PBEsol on HSE06 geometries gives the La-Al pair (La_Zr–Al_Zr) in HfZrO4 (hafnium zirconium oxide) (Pc, #7) (polar orthorhombic phase, Hf and Zr in alternate (001) planes, charge -1, spin 1/2, about C1 symmetry, nucleus: Zr with 7 O at 2.06 to 2.22 Å, 2.15 Å from the atom with the most spin) (remark: this charge is never the stable one; the isotropic part is numerically unsure by about 3 MHz; the isotropic part lacks core polarization) a ⁹¹Zr isotropic hyperfine coupling constant of 6.10 MHz.
DFT-HSE06 gives the Nb-C pair (Nb_Zr–C_O) in monoclinic ZrO2 (P21/c, #14) (charge 0, spin 1/2, on the O site with 4 Zr at a mean 2.21 Å, about C1 symmetry, nucleus: Zr with 6 O at 2.04 to 2.32 Å and 1 C at 2.27 Å, 2.27 Å from the atom with the most spin) (remark: hardly checked against measurements for such a metal; this charge is never the stable one; the isotropic part is numerically unsure by about 3 MHz; the isotropic part lacks core polarization) a ⁹¹Zr isotropic hyperfine coupling constant of -25.2 MHz.
r²SCAN on HSE06 geometries predicts that the Zr-Sc pair (Zr_Hf–Sc_Hf) in monoclinic HfO2 (charge 0, spin 1/2, about C1 symmetry, nucleus: Zr with 7 O at 2.02 to 2.28 Å, part of the defect, 3.77 Å from the atom with the most spin) (remark: the isotropic part is numerically unsure by about 3 MHz; the isotropic part lacks core polarization; in a test radical the isotropic part was over 25% off the all-electron value) has a ⁹¹Zr isotropic hyperfine coupling constant of 0.82 MHz.